Computed values

TaAl2 [Fddd] by PET-OMat-S (machine-learned potential) => energy relative to the P6422 structure -34.43 meV/atom